Simulation summary

monoclinic ordered CdS0.25Se0.25Te0.5 in Pm, at 1.5 GPa
functional: RPBE
effective mass of electrons: 0.08 m0

tetragonal SnS2 in I-42d, +3.6% shear strain between [001] and [110]
functional: revPBE
effective mass of electrons: 0.31 m0

orthorhombic ordered W0.25Mo0.75Te2 in Imm2, +1% biaxial strain in the (010) plane
functional: r²SCAN+rVV10
remark: doubtful
effective mass of electrons: 0.51 m0

monoclinic Sc4GeO8 in C2/m, on the lattice of Ga4GeO8
functional: PBEsol
effective mass of electrons: 2.04 m0

tetragonal CsTlHBr in P4mm
functional: PBE+rVV10L
effective mass of electrons: 0.38 m0

monoclinic ordered Sb2S1.5Se1.5 in P21/m, +1% biaxial strain in the (001) plane
functional: rSCAN
effective mass of electrons: 0.35 m0

monoclinic ordered Zr0.5Ti0.5O2 in Cm, +3% biaxial strain in the (001) plane
functional: LDA
effective mass of electrons: 0.82 m0

In4Se3S in P3m1, +1% uniaxial strain along [1-100]
functional: PBE+D3(BJ)
effective mass of electrons: 0.07 m0

tetragonal ordered Ge0.5Si0.5O2 in I41md, +0.5% uniaxial strain along [110]
functional: PBEsol
effective mass of electrons: 0.34 m0

rhombohedral YGaS3 in R3c, at 0.5 GPa
functional: PBE
effective mass of electrons: 0.50 m0

ordered Hf0.75Zr0.25Se2, nanosheet, +6% uniaxial strain along a shortest lattice vector, other dimensions held
functional: PBE
effective mass of electrons: 0.38 m0

rhombohedral Cs4CdNi3F12 in R-3m
functional: PBEsol
remark: doubtful
effective mass of electrons: 7.46 m0

Cd3S2Se in Cm
functional: vdW-DF2
effective mass of electrons: 0.07 m0

hexagonal ordered GaSe0.5S0.5 in P63mc, +1.5% biaxial strain in the (0001) plane, other dimensions held
functional: r2SCAN
effective mass of electrons: 0.17 m0

CdZnS2 in P3m1, +2% biaxial strain in the (0001) plane
functional: LDA
effective mass of electrons: 0.12 m0

rhombohedral ordered Hf0.5Zr0.5O2 in R-3m
functional: PBE
effective mass of electrons: 0.91 m0

rhombohedral Li2GeMoO6 in R-3, at 4 GPa
functional: PBEsol
remark: doubtful
effective mass of electrons: 1.49 m0

orthorhombic CuTaS3 in Pnma, +2.4% biaxial strain in the (001) plane, other dimensions held
functional: PW91
effective mass of electrons: 1.14 m0

orthorhombic NaHZnSiO4 in P212121, +0.75% biaxial strain in the (100) plane
functional: PBE+D3(BJ)
effective mass of electrons: 0.44 m0

cubic Na4H3F in Pm-3m, +0.5% uniaxial strain along [110]
functional: PBEsol
effective mass of electrons: 0.46 m0

ScCu2GaO4 in P312, +3% biaxial strain in the (0001) plane
functional: PBEsol
effective mass of electrons: 0.62 m0

α-Si3N4 in P31c, +1.6% uniaxial strain along [11-20]
functional: GFN1-xTB (tight binding)
effective mass of electrons: 0.83 m0
experimental value: Si3N4 (amorphous): electron mass = 0.5 m_e (film, approximate value)

Na2TaNbO6 in R-3
functional: r2SCAN
remark: doubtful
effective mass of electrons: 0.51 m0

trigonal ordered Al0.75Ga0.25N in P3m1, at 1.5 GPa
functional: PBE
effective mass of electrons: 0.28 m0